Simulation summary

According to HSE06 on r²SCAN geometries, the recoil ejection of Si(OH) from the surface of β-Si3N4(0001) with OH and NH coverages of 6.0 and 6.0 nm⁻² (Si(OH) recoiling as a unit along the outward normal, bound to the surface by 3 Si–N bonds, its Si initially 1.31 Å below the uppermost atom, 1.50 nm² supercell at 0 K) (remark: not checked against measurements) has a frozen-atom removal energy (to take neutral Si(OH) far away with every atom frozen) of 13.32 eV.

According to ωB97M-V//ωB97X-D3(BJ), gas-phase elimination of an atomic bromine anion from SiFCl2Br⁻ to leave SiFCl2 (remark: not checked against measurements) has a dissociation energy at 0 K of 1.59 eV.